Computed values

## In2 N1 Y6(111) slab (space group No. 225), film thickness 11.1 Å
HSE06 results
remark: doubtful: it includes the strain energy of another functional's geometry
surface energy σ: 1.02 J m-2

## As2 Ga2 In1 Sb1(010) slab (space group No. 8), film thickness 4.2 Å
WC results
remark: doubtful: it includes the strain energy of another functional's geometry
surface energy σ: 0.50 J m-2

## Ca2Ti2SnO8 (space group C2/m), (110) surface, 10.5 Å film
r2SCAN results
surface energy σ: 0.97 J m-2

## Al5 Ir4 Nb1(110) slab (space group No. 123), film thickness 4.2 Å
r2SCAN results
surface energy σ: 2.18 J m-2

## Ag2 Pt1(100) slab (space group No. 10), film thickness 13.8 Å
PET-MAD-S 1.6 (machine-learned potential) results
surface energy σ: 1.08 J m-2

## Fe1 Pt4(110) slab (space group No. 87), film thickness 13.0 Å
HISS results
remark: doubtful: it includes the strain energy of another functional's geometry
surface energy σ: 2.19 J m-2

## Mn1 Ru2 Ta3(110) slab (space group No. 123), film thickness 4.3 Å
r²SCAN+rVV10 results
surface energy σ: 2.85 J m-2

## Ag1 In2 Ni1(010) slab (space group No. 44), film thickness 4.3 Å
r2SCAN results
remark: doubtful: the cells may differ in a second way, such as a distortion that only some of them made, so their differences needn't come from the stated change
surface energy σ: 0.87 J m-2

## Co5CuGa4 (space group P4/mmm), (101) surface, 11.1 Å film
r2SCAN results
remark: doubtful
surface energy σ: 2.06 J m-2

## cotunnite PbCl2(001) slab, film thickness 19.9 Å
r2SCAN results
surface energy σ: 0.33 J m-2

## Mg1 N6 Ti5(010) slab (space group No. 12), film thickness 8.9 Å
r2SCAN results
surface energy σ: 3.36 J m-2

## Al4 Ga1 N2 P3(100) slab (space group No. 119), film thickness 7.2 Å
HISS results
remark: doubtful: it includes the strain energy of another functional's geometry
surface energy σ: 0.93 J m-2

## Ag1 In1 Sr1(10-10) slab (space group No. 189), film thickness 6.7 Å
HISS results
remark: doubtful: it includes the strain energy of another functional's geometry
surface energy σ: 0.67 J m-2

## S2 Zr5(001) slab (space group No. 15), film thickness 6.4 Å
r²SCAN+SOC results
remark: doubtful: it includes the strain energy of another functional's geometry
surface energy σ: 1.62 J m-2

## P1 Sb1 Sn1 Sr2(010) slab (space group No. 11), film thickness 4.4 Å
PBEsol results
surface energy σ: 0.55 J m-2

## Ag1 Cu5 Ni1(100) slab (space group No. 107), film thickness 6.6 Å
LDA results
remark: doubtful: it includes the strain energy of another functional's geometry
surface energy σ: 2.00 J m-2